{"compound": "La5RuTe4 (lanthanum ruthenium telluride)", "space_group": "No. 87", "method": "r2SCAN+rVV10", "states at Fermi level with spin-orbit coupling [per eV per atom]": 0.85}
{"compound": "Zr5Cu4Al", "space_group": "P4/mmm", "method": "DFT (r2SCAN)", "reflectance (450 nm) [%]": 48, "reflectance (550 nm) [%]": 52, "reflectance (633 nm) [%]": 55, "reflectance (650 nm) [%]": 55}
{"compound": "SrGaNbO5 (strontium gallium niobium oxide)", "space_group": "No. 15", "method": "r2SCAN shifted to the HSE06 gap", "refractive index at long wavelengths": 1.98, "electronic permittivity": 3.94, "refractive index at 589 nm": 2.03, "birefringence at long wavelengths": 0.037, "birefringence at 589 nm": 0.048, "Abbe number": 28}
{"compound": "Sr2Ca3Rh2 intermetallic", "space_group": "No. 12", "method": "DFT (r2SCAN)", "plasma frequency [eV]": 3.03, "rms Fermi velocity [×10⁵ m/s]": 4.59, "resistivity times mean free path [×10⁻¹⁶ Ω m²]": 25.5, "lowest plasma frequency [eV]": 2.79, "highest plasma frequency [eV]": 3.42, "resistivity times mean free path along best axis [×10⁻¹⁶ Ω m²]": 20.9}
{"compound": "LaScGe (lanthanum scandium germanide)", "space_group": "No. 129", "method": "DFT (r2SCAN)", "permittivity at 633 nm (ε1)": 12, "permittivity at 633 nm (ε2)": 16}
{"compound": "La3Pt4P4", "space_group": "Immm", "method": "DFT (r2SCAN)", "nearest neighbours (P–P) [Å]": 2.35, "nearest neighbours (Pt–P) [Å]": 2.38, "nearest neighbours (La–Pt) [Å]": 3.15, "nearest neighbours (La–P) [Å]": 3.18}
{"compound": "Cs3MoReO8 (cesium molybdenum rhenium oxide)", "space_group": "No. 160", "method": "DFT (r2SCAN)", "field gradient Vzz (Mo) [×10²¹ V/m²]": -1.44, "field gradient's asymmetry (Mo)": 0.00, "quadrupole coupling size (Mo) [MHz]": 0.765, "highest NQR line (Mo) [MHz]": 0.229, "field gradient Vzz (Re) [×10²¹ V/m²]": 0.69, "field gradient's asymmetry (Re)": 0.00}
{"compound": "CePuAs2 (cerium plutonium arsenide)", "space_group": "No. 123", "method": "r2SCAN+rVV10", "unscreened plasma energy of free electrons [eV]": 1.40, "lowest plasmon [eV]": 11.47, "sunlight absorbed by an opaque piece [%]": 63, "daylight through a 10 nm film [%]": 40, "mean interband ε2 from 800 to 2500 nm": 10}
{"compound": "Mg2MnN3 (magnesium manganese nitride)", "space_group": "No. 36", "method": "DFT (r2SCAN)", "nearest neighbours (Mn–N) [Å]": 1.74, "nearest neighbours (Mg–N) [Å]": 2.07}
{"compound": "ZnSiF6", "space_group": "R-3", "method": "DFT (r2SCAN)", "field gradient Vzz (F) [×10²¹ V/m²]": 14.8, "field gradient's asymmetry (F)": 0.18}
{"compound": "Mg2PtAu4 intermetallic", "space_group": "No. 139", "method": "DFT (r2SCAN)", "mean Bader basin volume (Mg) [Å³]": 5.9, "mean Bader basin volume (Pt) [Å³]": 21.2, "mean Bader basin volume (Au) [Å³]": 23.6}
{"compound": "C10H10BrNO3S", "space_group": "No. 2", "method": "hybrid DFT (HSE06)", "calculated least direct gap [eV]": 3.34, "calculated band gap with spin-orbit coupling [eV]": 3.34}
{"compound": "H2 I3", "space_group": "No. 43", "method": "r2SCAN+rVV10", "reflectance (450 nm) [%]": 35, "reflectance (550 nm) [%]": 33, "reflectance (633 nm) [%]": 34, "reflectance (650 nm) [%]": 35}
{"compound": "Na3Mg2RuO6", "space_group": "C2/m", "method": "DFT (r2SCAN)", "energy of formation [eV/atom]": -2.07}
{"compound": "Fr2NaTbI6 (francium sodium terbium iodide)", "space_group": "No. 225", "method": "hybrid DFT (HSE06)", "remark": "4f levels left out", "calculated band gap [eV]": 4.19}
{"compound": "Ba3 Ni1 O9 Sb2", "space_group": "No. 164", "method": "r2SCAN+U", "mean Bader charge (Ba) [e]": 1.59, "mean Bader charge (Ni) [e]": 1.41, "mean Bader charge (Sb) [e]": 3.01, "mean Bader charge (O) [e]": -1.36}